Calculated properties

Q: What does HSE06 + one-dimensional multiphonon theory give for zinc-site nickel in wurtzite ZnO (space group #186) (spin magnetic moments of 3 and 2 μB in charge states +1 and 0, respectively) (remark: from an extrapolated curve; such values missed their lab check badly, and real capture can be far faster)?
A: The direct nonradiative multiphonon hole capture cross section at T = 300 K, initial charge state 0 is 4.2e-15 cm², the direct nonradiative multiphonon hole capture cross section at T = 150 K, initial charge state 0 is 6.1e-15 cm², the direct nonradiative multiphonon hole capture cross section at T = 450 K, initial charge state 0 is 3.2e-15 cm², the direct multiphonon rate coefficient for hole capture at T = 300 K into the defect with initial charge q = 0 is 3.7e-08 cm³/s and the thermal activation energy of σ_p near 300 K, hole capture by the defect in charge state 0 is -0.02 eV.

Task: estimate the HSE06 result for the complex formed by oxygen-site carbon and hafnium-site tantalum in HfO2 (space group #29) (lowest formation energy configuration for each q) (remark: not checked against measurements).
Answer: variation in defect formation energy with Fermi level at the top of the valence band, charge state +3, isotropic volume change of -1.5% 85 meV, variation in defect formation energy with Fermi level at the top of the valence band, charge state +3, isotropic volume change of +1.5% -105 meV, change in defect formation energy at -2% biaxial strain in the (001) plane for charge state +3, with the Fermi level at the VBM 216 meV, change in defect formation energy at +2% biaxial strain in the (001) plane for charge state +3, with the Fermi level at the VBM -258 meV, formation energy change ΔE_form at the VBM for defect charge +3 (uniaxial stress ∥ [100], -1% strain) 50 meV and formation energy change ΔE_form at the VBM for defect charge +3 (uniaxial stress ∥ [100], +1% strain) -55 meV

Q: What does PBEsol ΔSCF on HSE06 geometries give for a Si atom (bonded to 1 H at 1.48 Å and 3 Si at 2.32 to 2.33 Å; bonded to the added H; 2.1 Å into the Si from the interface) at a Si vacancy with added 2 H (charge -1; spin moment 1 μB; 3.4 Å into the Si from the interface) in a stack of SiO2 on Si(001) (model 3) (remark: atoms' shifts narrowly missed their lab check; one small model of the interface; the frozen core made Si's shifts 12% too large in test molecules)?
A: The initial-state component of the Si 2p CLS vs. the same atom in the defect-free cell is -0.55 eV and the final-state (screening) contribution to the Si 2p binding energy shift relative to the same atom in the defect-free structure is 0.19 eV.

Q: What does a mean-field microkinetic model on optB88-vdW//rev-vdW-DF2 (worse than guessing on published processes) give for thermal ALD of CuAl2 on Al-terminated θ-CuAl2(001) from [Cu(iPr-amd)]2, then Al(N(CH3)2)3, then H2 (doses: 10 Pa for 2 s then 100 Pa for 10 s then 100 Pa for 10 s, with 5 s purges, iPr-amd: N,N'-diisopropylacetamidinate) (remark: this model missed its lab check; the precursor already loosens a ligand as it lands; the model has no sink for the precursor's carbon, so any that stays limits growth; saturation is unsure, as dense layers rebuild the surface; no growth of CuAl2, with solid AlN favoured; that may be false, as this functional puts deposition too far uphill)?
A: The net Al GPC at 100 °C is -0.0051 atoms/nm² and the net Cu GPC at 100 °C is 0.0053 atoms/nm².

Task: estimate the HSE06 ΔSCF on r2SCAN geometries result for Al on Y's site next to F on O's site in cubic Y2O3 (space group Ia-3) (charge -1, on the Y site with 6 O at 2.25 to 2.33 Å, atom: F with 3 Y at 2.26 to 2.38 Å and 2 O at 2.82 to 2.83 Å, part of the defect) (remark: such values missed their lab check, which had only other elements).
Answer: F 1s BE shift referenced to the fluorine-on-oxygen defect with charge +1 -1.18 eV

Task: estimate the HSE06-D3(BJ)//r2SCAN+rVV10 result for the reaction O-H* + AlMe3 → O-AlMe2* + CH4 (first ligand exchange) on α-cristobalite SiO2(101) with 2.4 OSiMe3 and 2.4 OH per nm² (calculated in a cell of 1.63 square nanometers).
Answer: calculated thin-slab band gap including surface states before the reaction 6.73 eV, pre-reaction HOMO level of the slab relative to E_vac -7.51 eV, lowest unoccupied energy level of the starting slab with respect to vacuum -0.79 eV, calculated gap between the highest occupied and lowest unoccupied levels of the thin slab at the transition state (surface states included) 5.92 eV, calculated electronic gap of the thin slab model with its surface states following the reaction and release of any volatile product 6.12 eV and top of the slab's occupied states referenced to vacuum after the step once any gaseous product has left -6.85 eV

Task: estimate the r2SCAN result for Mo on W sites at the (211) twin boundary in C11b WSi2 (solute on the W site 1.6 Å away from the interface plane, boundary area of 0.85 nm² per solute atom) (remark: not checked against measurements).
Answer: impurity segregation energy with respect to a substitutional lattice site in bulk WSi2 (negative if bound) 0.01 eV

Q: What does B2GP-PLYP-D3(BJ)//ωB97X-D3(BJ) give for the gas-phase ion-pair formation e⁻ + Sc(OEt)3 → Sc(OEt)2⁺ + OEt⁻ + e⁻ (remark: not checked against measurements)?
A: The thermodynamic energy threshold E_thr at 0 K is 8.93 eV.

Task: estimate the r2SCAN molecular dynamics result for the recoil ejection of Cl from the surface of initially bare cubic TaN(100), then modified (N replaced by 3 Cl: 5.2 per nm²) (outermost Cl atom with 4 Cl-Ta bonds to the surface, 5.059 eV recoil along the outward surface normal, 0.77 nm² cell, 0 K, single trajectory) (remark: the fragment may still share charge with the slab where its flight was stopped).
Answer: PE gain (t = 10 fs) 0.53 eV, PE gain (t = 21.41 fs) 1.49 eV, PE gain (t = 34.43 fs) 2.37 eV, PE gain (t = 46.85 fs) 2.94 eV, PE gain (t = 63.48 fs) 3.41 eV and PE gain (t = 80.32 fs) 3.66 eV

Task: estimate the r2SCAN ΔSCF on HSE06 geometries result for an O atom (bonded to 1 H at 0.97 Å, 2 Zn at 1.97 to 2.00 Å and 1 In at 2.44 Å; bonded to the added H; 1.1 Å into the amorphous InGaZnO4 from the interface) at an O vacancy with added H (charge +3; 0.3 Å into the amorphous InGaZnO4 from the interface) in a stack of amorphous SiO2 on an amorphous InGaZnO4 substrate (structural model 2) (remark: atoms' shifts narrowly missed their lab check; one small model of the interface; includes a wider rearrangement of the stack; atoms move off their sites; the passivant doesn't stay bonded at the defect).
Answer: O 1s core-level shift relative to the same atom in the defect-free structure 3.45 eV

Task: estimate the DD-PBE0 on HSE06 geometries result for substitutional molybdenum in cubic diamond (C) (charge -1, spin 1/2, about D2d symmetry, nucleus: Mo with 12 C at 1.86 to 2.59 Å, part of the defect and with the most spin) (remark: not checked against measurements).
Answer: C_Q(⁹⁵Mo) -5.10 MHz

Task: estimate the HSE06 result for zirconium-site nickel in monoclinic ZrO2 (space group #14) (charge +1, spin 1/2, about C1 symmetry, nucleus: O with 1 Ni at 1.85 Å and 2 Zr at 2.10 to 2.17 Å, 2.56 Å from the atom with the most spin) (remark: a lower, rearranged state exists).
Answer: ¹⁷O A-tensor eigenvalue of smallest magnitude -0.50 MHz, oxygen-17 hyperfine interaction tensor eigenvalue with the middle absolute value -1.52 MHz, ¹⁷O principal hyperfine coupling constant (largest in magnitude) -22.9 MHz and core spin-polarisation contribution to A_iso(¹⁷O) 5.52 MHz